Computed values

PBE run on monoclinic magnesium cadmium zinc oxide Mg2CdZnO4 (#8) finished: lattice constant a = 12.26 Å, lattice constant b = 3.367 Å, lattice constant c = 5.864 Å, density = 4.521 g/cm³, mean distance to the nearest neighbour = 2.021 Å, β of the conventional cell = 118.2 °
PBEsol run on tetragonal O3PTl (#114), uniaxial strain ε = -1% along [001] finished: lattice constant a = 7.604 Å, lattice constant c = 10.96 Å, density = 5.939 g/cm³, mean distance to the nearest neighbour = 1.774 Å, shortest distance from P to its first shell of neighbours = 1.497 Å, longest distance from P to its first shell of neighbours = 1.627 Å; vs experiment: unstrained O3PTl (P-421c): a = 7.635, c = 11.087 Å